Simulation summary

TPSS run on SrZnNF in P4/nmm finished: theoretical band-gap energy = 1.30 eV
PBEsol run on Bi2STe2, two-dimensional structure, biaxial in-plane strain ε = +2% finished: electron affinity χ = 4.74 eV